1. TlPbZrNbO6 in R3m: DFT-r2SCAN theoretical VBM–CBM gap 2.28 eV
2. Sr2ThNb2WO12 in C2/c: DFT-HSE06 theoretical VBM–CBM gap 5.28 eV
3. Be2Ge3O8 in P21/c: DFT-HSE06 theoretical VBM–CBM gap 4.81 eV
4. Cs6CdGeSb4 in P21/m: DFT-r2SCAN theoretical VBM–CBM gap 0.59 eV